Calculated properties

* V2N (divanadium nitride) [P4_2/mnm]: r2SCAN-L electronic DOS in a window of about ±0.2 eV centered on the Fermi energy 0.919 states/eV per atom
* ordered PbS0.25Se0.25Te0.5 [P4mm]: HSE06 hybrid DFT ρ 7.883 g/cm3, mean nearest-neighbor separation 3.025 Å
* NiGe [P213]: SCAN+rVV10 ΔH_f -0.21 eV per atom
* Mo3Pt12Al [P4/mmm]: PET-OMat-S (machine-learned potential) c44 103.4 GPa, VRH Poisson's ratio 0.333, longitudinal sound speed in the polycrystalline material 4.464 km/s, polycrystalline shear wave velocity 2.232 km/s, Debye temperature (elastic) 299.2 K
* MnF3 (manganese(III) fluoride) [Pm-3m], ferromagnetic order: OFR2 total magnetic moment per atom 1.00 μ_B/atom
* MnRh2Sb [I4/mmm]: r2SCAN meta-GGA frequency of the lowest Γ-point optical mode (negative values denote imaginary frequencies) 84.63 cm^-1
* C6F6 [P21/c]: DFT-LDA hole eff. mass (directional harmonic avg.) 3.156 m₀
* SrO2 [Pnma], at 10 GPa: DD-r2SCANH calculated energy gap 7.49 eV
* Sc3Ga [Pm-3m]: DFT (PBEsol) electronic DOS in a window of about ±0.2 eV centered on the Fermi energy 1.542 states/eV per atom, avg. Fermi velocity v_F 2.034 10⁵ m/s, Voigt–Reuss–Hill shear modulus 40.96 GPa, VRH Young's modulus 102.7 GPa, c11 112.8 GPa, c12 47.69 GPa
* ordered Hg0.375Mg0.625S0.875Se0.125 [P3m1], +2% equibiaxial strain in (0001), other strain components zero: r2SCAN meta-GGA m_e* 0.18 m₀
* PbGe2F6 [C2/m]: GLLB-SC calculated direct band gap 5.832 eV
* AgCu2AlTe4 [I-42m]: r2SCAN meta-GGA ΔH_f -0.22 eV per atom
* ZnAl2SnN4 [I-42m]: optPBE-vdW c13 125.9 GPa, c33 233.5 GPa, c44 125.7 GPa, VRH Poisson's ratio 0.266, longitudinal sound speed in the polycrystalline material 7.474 km/s, polycrystalline shear wave velocity 4.218 km/s
* In2AlNAs2 [P-3m1]: OFR2 ΔH_f 0.00 eV per atom
* ordered PbSe0.8Te0.2 [I4/m]: r2SCAN+rVV10 m_e* 0.15 m₀
* MgSbSe2I [C2/m]: PET-OMAD-S (machine-learned potential) (remark: without LO-TO splitting) ω_max(Γ) 272 cm^-1
* C8H26Al2N4 [P-1]: r2SCAN+D3(BJ) V/N 8.2 A^3/atom
* TiVCSi [P-3m1], -1.6% uniaxial strain along [0001]: HSE06 hybrid DFT calculated energy gap 0.00 eV
* ordered Hf0.5Ti0.5TaSi2 [Pmmm]: r2SCAN meta-GGA ρ 9.230 g/cm3, mean nearest-neighbor separation 2.595 Å, cell length a 3.626 Å, unit-cell parameter b 4.618 Å, length of lattice vector c 7.526 Å, ⟨d_NN⟩ (Ta site, 12-fold coordination) 2.843 Å
* Ti4PbSiN2 [P-6m2]: r2SCAN meta-GGA ρ 6.885 g/cm3, mean nearest-neighbor separation 2.281 Å, cell length a 3.100 Å, length of lattice vector c 13.18 Å, ⟨d_NN⟩ (Pb site, 12-fold coordination) 3.051 Å
* BeO2 (beryllium peroxide) [Pa-3]: MACE-MPA-0 (machine-learned potential) frequency of the lowest Γ-point optical mode (negative values denote imaginary frequencies) -110.6 cm^-1
* Cu6PbO8 [Fm-3m], at 6 GPa: revTPSS calculated energy gap 0.00 eV
* Mo4TaN4 [I4/m]: DFT (PBEsol) V/N 10.6 A^3/atom
* ordered Zr0.5Ti0.5S3 [P-1]: rVV10 calculated energy gap 0.72 eV
* KNaSr2Cl6 [R3]: PET-OMat-S+D3(BJ) (machine-learned potential) V/N 30.7 A^3/atom
* SrAu2Ga2 [Fddd]: mBEEF electronic DOS in a window of about ±0.2 eV centered on the Fermi energy 0.444 states/eV per atom
* YCuSTe [P2_1/c], sheared by +2.25% between the [010] and [100] axes: Hartree-Fock calculated energy gap 6.70 eV
* BaCdPt [P4/nmm]: SOGGA c44 24.44 GPa, VRH Poisson's ratio 0.335, longitudinal sound speed in the polycrystalline material 2.813 km/s, polycrystalline shear wave velocity 1.402 km/s, Debye temperature (elastic) 158.7 K
* ordered Mg0.25Cd0.5Zn0.25O [Pmm2]: DFT-LDA (remark: doubtful: it includes the strain energy of another functional's geometry) ΔH_f -1.48 eV per atom
* BaCaPH [P6_3mc]: PBEsol+D3 V/N 25.3 A^3/atom
* LaNiAl [P-62m]: r2SCAN meta-GGA calculated energy gap 0.00 eV; vs measured: LaNiAl (phase not stated): band gap = 0 eV (a metal, no gap)
* CoNi2Al3 [P4/mmm], lattice parameters set to CoNi2Ga3 values: DFT (PBEsol) polycrystalline shear wave velocity 3.779 km/s, Debye temperature (elastic) 551.8 K